DFT results

According to HSE12s, V2Ag2MgBaO8 [P-3] (ε_[1-100] = +0.75%, uniaxial) has a lowest optical phonon at the zone centre (negative if imaginary) of 43.20 cm⁻¹.